{"formula": "Si-N hydrolysis in Si(OSiH3)(NH2)2-NHSiH3 (SiON cluster model, aqueous, NH3-assisted)", "case": "plus 3 explicit H2O, etchant conc. 1 M, proceeding associatively", "xc": "ωB97M-V/SMD//B3LYP-D4", "remark": "this method missed its lab check; the change with temperature is unreliable; probably overstates the barrier, as another protonated group would leave first; ωB97M-V's Si-N barriers are far below those from measured etch rates", "Δ‡G at 80 °C (greatest increase from the reactants or any preceding local minimum) [kJ/mol]": 62.1, "decadic logarithm of the Eyring–Polanyi rate per bond in s⁻¹ at 80 °C with etchant at 1 mol dm⁻³": 3.7}